Simulation summary

We ran HSE06 on C on Si's site near the interface of nitrided SiO2 on the polar faces of 4H-SiC (1.9 Å into the amorphous SiO2 from interface 2, the C face, (000-1), of 4H-SiC against nitrided SiO2, at a site bonded to 4 O) (remark: one site in one model; includes a wider rearrangement of the stack; its rebonding leaves an atom further out short of a bond; involves a charge that breaks a bond of the interface's own; not converged with the cell's size; this method missed its lab check) and found that its disproportionation energy U_eff for 2 D^q → D^(q+1) + D^(q−1), q = 0 is 1.40 eV and its disproportionation energy U_eff for 2 D^q → D^(q+1) + D^(q−1), q = -1 is 0.27 eV.
We ran HISS on O vacancy close to the Ge(111)/GeO2 interface (1.4 Å deep in the a-GeO2 layer measured from interface 1, bonded to 2 Ge) (remark: one site in one model; not converged with the cell's size; the same calculation in HSE06 missed its lab check) and found that its disproportionation energy U_eff for 2 D^q → D^(q+1) + D^(q−1), q = +1 is -1.38 eV.
When Ga-on-As substitution close to the Al2O3/In0.5Ga0.5As(001) interface, In0.5Ga0.5As cation-terminated (interface 1, upper (001) surface of In0.5Ga0.5As, cation-terminated, adjoining Al2O3: site 2.6 Å within In0.5Ga0.5As, bonded to 2 Ga + 2 In) is calculated with HISS (remark: one site in one model; includes a wider rearrangement of the stack; not converged with the cell's size; the same calculation in HSE06 missed its lab check), the disproportionation energy U_eff for 2 D^q → D^(q+1) + D^(q−1), q = -1 is -0.38 eV.
We ran HSE06 on a vacancy on the Ga site near the interface of Al2SiO5 and GaN (0001) (3.5 Å into the GaN from interface 1 (Ga-face (0001) GaN against Al2SiO5), site bonded to 4 N) (remark: one site in one model; includes a wider rearrangement of the stack; this method missed its lab check) and found that its disproportionation energy U_eff for 2 D^q → D^(q+1) + D^(q−1), q = 0 is -0.78 eV.
We ran HISS on a near-interface Si vacancy, HfO2/SiO2 on (001) Si0.75Ge0.25 strained to the Si lattice (interface 4, lower (001) surface of Si0.75Ge0.25 adjoining SiO2: site 4.5 Å within Si0.75Ge0.25, bonded to 1 Ge + 3 Si) (remark: one site in one model; includes a wider rearrangement of the stack; not converged with the cell's size; the same calculation in HSE06 missed its lab check) and found that its disproportionation energy U_eff for 2 D^q → D^(q+1) + D^(q−1), q = +1 is 0.49 eV, its disproportionation energy U_eff for 2 D^q → D^(q+1) + D^(q−1), q = 0 is 0.33 eV and its disproportionation energy U_eff for 2 D^q → D^(q+1) + D^(q−1), q = -1 is 0.54 eV.
We ran HISS on interstitial H near the interface of SiO2 on the polar faces of Al0.25Ga0.75N (2.4 Å into the amorphous SiO2 from interface 1, the metal face, (0001), of Al0.25Ga0.75N against SiO2, bonded to 1 O at charge +1, bonded to 1 Al + 1 Si at charge -1) (remark: one site in one model; the H stays a proton, with its electrons on the stack's own atoms; its depth differs with its charge; the same calculation in HSE06 missed its lab check) and found that its disproportionation energy U_eff for 2 D^q → D^(q+1) + D^(q−1), q = 0 is -2.15 eV.
When interstitial hydrogen near the interface between amorphous Al2O3 and the underlying amorphous SiO2 (amorphous Al2O3 layer, 2.6 Å away from interface 1, bonded to 1 oxygen when the charge is +1 and to 2 aluminum when it is -1) is calculated with r2SCAN (remark: one site in one model; includes a wider rearrangement of the stack; the H stays a proton, with its electrons on the stack's own atoms; its depth differs with its charge; the same calculation in HSE06 missed its lab check), the disproportionation energy U_eff for 2 D^q → D^(q+1) + D^(q−1), q = 0 is -2.72 eV.
We ran HSE06 on V_Si near the HfSiO4/Si(001) interface (HfSiO4/Si(001) interface 1 at the upper face of the Si, 8.6 Å deep in Si, site with Si coordination number 4) (remark: one site in one model; a nearby site is lower; a lower state of another sort isn't counted; this method missed its lab check) and found that its disproportionation energy U_eff for 2 D^q → D^(q+1) + D^(q−1), q = +1 is 0.34 eV.
We ran TASK on interstitial H near the pseudomorphic Al0.5Ga0.5N/GaN(0001) interface (2.4 Å into the Al0.5Ga0.5N from interface 1, the Ga face, (0001), of GaN against Al0.5Ga0.5N, bonded to 1 N at charge +1, bonded to 1 Al + 2 Ga at charge -1) (remark: one site in one model; the same calculation in HSE06 missed its lab check) and found that its disproportionation energy U_eff for 2 D^q → D^(q+1) + D^(q−1), q = 0 is -1.90 eV.
We ran r2SCAN on N_O defect near the interface between amorphous Al2O3 and the amorphous In3GaZn2O8 beneath it (a-In3GaZn2O8 side, 6.9 Å from interface 1, local coordination 1 Ga + 1 In + 2 Zn) (remark: one site in one model; includes a wider rearrangement of the stack; not converged with the cell's size; its depth differs with its charge; the same calculation in HSE06 missed its lab check) and found that its disproportionation energy U_eff for 2 D^q → D^(q+1) + D^(q−1), q = +4 is -0.22 eV and its disproportionation energy U_eff for 2 D^q → D^(q+1) + D^(q−1), q = +3 is 0.42 eV.
We ran HSE06 on an Al vacancy near the Si3N4/Al0.25Ga0.75N interface, polar faces of Al0.25Ga0.75N (distance into Al0.25Ga0.75N from interface 1 of 5.8 Å, interface 1 being the metal-polar (0001) face of Al0.25Ga0.75N against Si3N4, neighbours 4 N) (remark: one site in one model; this method missed its lab check) and found that its disproportionation energy U_eff for 2 D^q → D^(q+1) + D^(q−1), q = -1 is 0.38 eV and its disproportionation energy U_eff for 2 D^q → D^(q+1) + D^(q−1), q = -2 is 0.46 eV.
When Zn_Al defect near the interface between amorphous Al2O3 and the amorphous InGaZnO4 beneath it (4.9 Å deep in the a-Al2O3 layer measured from interface 2, bonded to 5 O) is calculated with HISS (remark: one site in one model; involves a charge at which the stack's own anions bond to each other; the same calculation in HSE06 missed its lab check), the disproportionation energy U_eff for 2 D^q → D^(q+1) + D^(q−1), q = 0 is 0.30 eV.